HISS predicts that Co2Sb3 (11-20) [R-3c] (slab thickness = 9.6 Å) (remark: doubtful: it includes the strain energy of another functional's geometry) has a surface energy γ of 1.25 J m-2. PBEsol predicts that F2OSb2Sr2Zr2 (100) [I4/mmm] (slab thickness = 8.6 Å) has a surface energy γ of 1.03 J m-2. rev-vdW-DF2 predicts that Mo3Ta4 (11-20) [R3m] (slab thickness = 11.3 Å) (remark: doubtful: it includes the strain energy of another functional's geometry) has a surface energy γ of 2.95 J m-2. PBEsol predicts that As2Ga3Sb (110) [Cmc2_1] (slab thickness = 4.0 Å) has a surface energy γ of 0.48 J m-2.